K$_{4}$TlBr$_{5}$ (I4/m) by r2SCAN with spin–orbit coupling => magnitude of the valence-band spin splitting 0.00 meV, linear-in-k valence-band spin-splitting parameter 0.00 eV Å, energy separation of the spin-split conduction bands 0.00 meV, spin-splitting strength α in the conduction band 0.00 eV Å
CrN (chromium nitride) (I4$_{1}$md) by r2SCAN => largest sphere-integrated spin magnetisation 1.46 μB, relative energy of the lowest-lying non-altermagnetic spin structure (lowest altermagnet taken as zero) -46 meV per magnetic atom; vs experimental value: CrN (phase not stated): ordered moment 2.36 μB (for Cr, 4.2 K, low-temperature distorted phase, neutron diffraction)
SiO$_{2}$ (silica) (Pnnm) by r2SCAN => c-axis hole effective mass 2.8 m₀, m$_{h}$* along b 2.9 m₀, effective mass of holes in the a direction 15 m₀
MgV$_{2}$O$_{2}$F$_{6}$ (C2) by r2SCAN+U shifted to the HSE06 gap => static refractive index n(0) 1.74, ε$_{∞}$ 3.03, optical constant n at 589 nm 1.80, long-wavelength birefringence 0.302, optical birefringence at 589 nm 0.369, Abbe coefficient 14